Computed values

At the r²SCAN level, Nᵢ-Si_Hf in baddeleyite-type HfO₂ (charge -1, at a 4-fold site of O, C1 symmetry) shows a mean distance from Si to 3 O neighbours (for the defect's Si) of 1.664 Å, a bond length N-O (at the defect) of 1.449 Å and a net spin moment of 0 μB.
At the PBEsol at r2SCAN's lattice level, V_Al-Si_Al in alpha-Al₂O₃ (charge -2, C3 symmetry) shows a mean distance from Si to 3 O neighbours (for the defect's Si) of 1.775 Å.